At the SevenNet-0 (machine-learned potential) level, Mg₃CdO₄ in P-43m, no. 215 (remark: without LO-TO splitting) shows an ω_max(Γ) of 505 cm^-1.

According to PBEsol, ScZrIr₂ in P4/mmm, no. 123 (remark: without LO-TO splitting) has an ω_max(Γ) of 293 cm^-1.

At the MACE-MPA-0 (machine-learned potential) level, Cu₂InGaTe₄ in I-4, no. 82 (+0.75% biaxial strain parallel to (110)) shows an E_strain of 0.896 meV per atom and an average in-plane stress (tensile positive) of 0.638 GPa.

According to PBEsol, Ga₂AlP₂As in I-4m2, no. 119 has a formation energy from the elements of -0.42 eV atom⁻¹.

At the PET-OMat-S (machine-learned potential) level, SrZn2AlGe in Fmm2 shows an average volume per atom of 21.0 Å3/atom.

At the DSH level, Cd₅S₂SeTe₂ in I-4m2, no. 119 shows a calculated electronic band gap of 1.63 eV.

At the PBEsol+D3(BJ) level, NaLiGeF6 in P312 shows an average volume per atom of 11.9 Å3/atom.

At the HSE06 level, BaGa₃Si in I4mm, no. 107 shows a formation energy from the elements of -0.39 eV atom⁻¹.

According to AM05, Zr₅MoN₆ in P-6m2, no. 187 has an electronic density of states near the Fermi level (within about 0.4 eV) of 0.411 states/eV per atom.

According to PBEsol, Sc₄PAs₃ in Cmmm, no. 65 (+3% [010] uniaxial strain) has a lowest q = 0 optical phonon frequency ν_opt (minus sign if imaginary) of 110.3 cm^-1.

According to r2SCAN, Li₂TaBiO₆ in R3, no. 146 (+1% biaxial strain parallel to (0001)) (remark: without LO-TO splitting) has an ω_max(Γ) of 786 cm^-1.

According to PBEsol, BaV₂As₂O₁₁ in R-3m, no. 166 has a bulk modulus B of 84 GPa.

At the PBEsol level, Nb₅Ag in P4/mmm, no. 123 (fixed Nb₅Cu cell) shows an electronic density of states near the Fermi level (within about 0.2 eV) of 0.929 states/eV per atom.

According to PBEsol, CsAgF5 in C2/m has a lowest q = 0 optical phonon frequency ν_opt (minus sign if imaginary) of 38.79 cm^-1.

At the r2SCAN level, Zr₄NiCu in I422, no. 97 shows an average volume per atom of 18.6 Å3/atom.

According to r2SCAN, LaIn₂Al₂ in I4/mmm, no. 139 has a formation energy from the elements of -0.33 eV atom⁻¹.